- CoNiAl2(100) (#139), 6.1 Å film: GGA-PBE workfunction 4.8 eV
- Sn (Fm-3m), (111) surface, 13.7 Å film: GGA-PBE workfunction 3.8 eV [observed: Sn (β, I41/amd): work function = 4.5 eV (outgassed surface, photoelectric threshold)]